[DFT (PBEsol)] HfZrTi2Ge4 (hafnium zirconium titanium germanide) (No. 25), 1/1 superlattice: mean separation ⟨d⟩ between hafnium and its 12 closest neighbors = 2.914 Å
[DFT-LDA] Cr2S2Se, ultrathin sheet, untwisted bilayer, S over a subsurface S site of the other layer: density of states within about 0.2 eV of the Fermi energy = 0.762 states/eV per atom, spin polarisation in the vicinity of the Fermi level = 23.39 %, maximum local spin moment = 1.890 μ_B
[DFT (PBEsol)] Ge2SSe (Cm): formation energy per atom = -0.28 eV/atom
[r2SCAN+rVV10] molybdenum(IV) selenide, ultrathin sheet, double layer, 180° relative rotation, Se facing a hollow of the other layer: EA = 4.00 eV
[MACE-MPA-0 (machine-learned potential)] CoNiGeSi (No. 6), 2/2 superlattice: formation energy per atom = -0.40 eV/atom
[rev-vdW-DF2] germanium(II) selenide, ultrathin sheet, parallel-stacked bilayer, Ge on top of Se (remark: doubtful): ionization potential (IP) = 6.15 eV
[revTPSS] C, sheet, two layers, parallel, C over a hollow (remark: doubtful: it includes the strain energy of another functional's geometry): interlayer binding energy of the bilayer = -0.051 J m-2
[r2SCAN+D3(BJ)+SOC] PtS2, sheet: ionization potential (IP) = 6.58 eV
[MACE-MPA-0+D3(BJ) (machine-learned potential)] Sb2SeTe2, ultrathin sheet, 2L, parallel orientation, Te eclipsing Te: interlayer binding energy of the bilayer = 0.498 J m-2
[DFT (PBE)] TaNbN2 (Pmma): density of states within about 0.4 eV of the Fermi energy = 0.186 states/eV per atom
[DFT-LDA] tungsten(IV) telluride, ultrathin sheet (remark: doubtful: it includes the strain energy of another functional's geometry): formation energy per atom = -0.01 eV/atom
[HSE03] SbNbC2, ultrathin sheet, 2L, θ = 180°, Sb atop C (remark: doubtful): ionization potential (IP) = 6.00 eV